First-principles data

Q: What does DFT (r2SCAN) give for a neutral Fe vacancy in Fe4Rh4Ni5 [P-1] (26-atom cell, from the pure elements)?
A: The formation energy is 2.08 eV.

Task: estimate the MACE-MPA-0 (machine-learned potential) result for a neutral Zr vacancy (next to 6 Te) in Zr3Se2Te4 [P-3m1] (36-atom cell, from the pure elements) (remark: doubtful: it includes the strain energy of another functional's geometry).
Answer: formation energy 4.62 eV

Task: estimate the r2SCAN+SOC result for neutral nitrogen at an interstitial site in PtPd5 intermetallic [C2/m] (36-atom cell, Pt-rich) (remark: doubtful: it includes the strain energy of another functional's geometry).
Answer: formation energy 1.47 eV

Task: estimate the MACE-MPA-0 (machine-learned potential) result for a neutral missing selenium atom (site 1 of 3) in scandium platinum selenide (Sc6PtSe5) [C2/m] (36-atom cell, from the pure elements).
Answer: formation energy 3.81 eV

Q: What does BEEF-vdW give for neutral helium at an interstitial site in Pt2CuAl intermetallic [P4/mmm] (32-atom cell, from the pure elements) (remark: doubtful: it includes the strain energy of another functional's geometry)?
A: The formation energy is 4.73 eV.

Q: What does r2SCAN+D3(BJ)-ATM give for a neutral missing oxygen atom (4-fold site) in CaTiO3 (calcium titanate) [Imma] (40-atom cell, from the pure elements)?
A: The formation energy is 6.09 eV.

Q: What does DFT (PBEsol) give for a neutral missing silver atom (10-fold site) in Ca5Ag3 intermetallic [Fmmm] (32-atom cell, Ag-rich)?
A: The formation energy is 1.06 eV.

Task: estimate the PET-OMat-S (machine-learned potential) result for a neutral Al-on-La antisite in La2CoAl8 [P4/mmm] (33-atom cell, from the pure elements).
Answer: formation energy 2.29 eV

Task: estimate the DFT (PBEsol) result for a neutral S vacancy (next to 1 Mg and 3 Zn) in MgZn2S3 [P31m] (36-atom cell, from the pure elements).
Answer: formation energy 3.88 eV

Q: What does DFT (PBEsol) give for a neutral missing magnesium atom in Cd3MgS2Se2 [R3m] (32-atom cell, from the pure elements)?
A: The formation energy is 5.28 eV.

Q: What does SevenNet-0 (machine-learned potential) give for a neutral rhodium interstitial in Sr3Rh2Cu intermetallic [R-3c] (24-atom cell, from the pure elements)?
A: The formation energy is 0.50 eV.

Q: What does WC give for a neutral missing magnesium atom in magnesium rhodium boride (MgRh3B) [Amm2] (30-atom cell, from the pure elements) (remark: doubtful: it includes the strain energy of another functional's geometry)?
A: The formation energy is 2.53 eV.

Task: estimate the DFT (PBEsol) result for a neutral missing scandium atom in magnesium scandium germanide (Mg2ScGe) [P4/mmm] (32-atom cell, from the pure elements).
Answer: formation energy 1.51 eV

Q: What does DFT (PBEsol) give for a neutral missing gallium atom (next to 2 P and 2 Sb) in Al4Ga3P3Sb4 [Cm] (42-atom cell, from the pure elements) (remark: doubtful)?
A: The formation energy is 2.39 eV.

Task: estimate the hybrid DFT (HSE06) result for a neutral Nb vacancy (site 3 of 5) in TaNb7AsP7 [P2] (32-atom cell, from the pure elements) (remark: doubtful: it includes the strain energy of another functional's geometry).
Answer: formation energy 5.04 eV

Q: What does hybrid DFT (HSE06) give for neutral hydrogen at an interstitial site in calcium lanthanum telluride (Ca6LaTe8) [I4/mmm] (30-atom cell, from the pure elements) (remark: doubtful: it includes the strain energy of another functional's geometry)?
A: The formation energy is -0.16 eV.

Task: estimate the OFR2 result for a neutral missing oxygen atom in OSi3Ti5 [P6_3/mcm] (36-atom cell, from the pure elements) (remark: doubtful: it includes the strain energy of another functional's geometry).
Answer: formation energy 4.84 eV

Task: estimate the DFT (r2SCAN) result for a neutral missing iridium atom in Ru3IrCu2Al6 intermetallic [P4/mmm] (48-atom cell, from the pure elements).
Answer: formation energy 1.58 eV

Q: What does OFR2 give for a neutral missing molybdenum atom in Be12Mo intermetallic [I4/mmm] (52-atom cell, Mo-rich) (remark: doubtful: it includes the strain energy of another functional's geometry)?
A: The formation energy is 3.32 eV.

Task: estimate the r2SCAN+D3(BJ) result for a neutral missing selenium atom (site 2 of 5) in CdSSe5Zn5 [P3m1] (36-atom cell, from the pure elements).
Answer: formation energy 4.00 eV

Q: What does DFT (PBEsol) give for a neutral aluminum interstitial in La2AgAl7 intermetallic [P-4m2] (30-atom cell, from the pure elements)?
A: The formation energy is 2.64 eV.

Q: What does BLYP give for a neutral S vacancy (next to 5 Ca and 1 Sr) in SrCa4S5 [C2/m] (30-atom cell, from the pure elements) (remark: doubtful: it includes the strain energy of another functional's geometry)?
A: The formation energy is 5.43 eV.

Q: What does MACE-MPA-0 (machine-learned potential) give for neutral antisite rhodium on the indium sublattice in Ti3IrRhIn3 intermetallic [P-6] (24-atom cell, from the pure elements)?
A: The formation energy is -0.57 eV.

Q: What does DFT (PBEsol) give for neutral antisite titanium on the iridium sublattice in Zr3Ti2Ir3 intermetallic [P6_3/mcm] (32-atom cell, from the pure elements)?
A: The formation energy is 2.65 eV.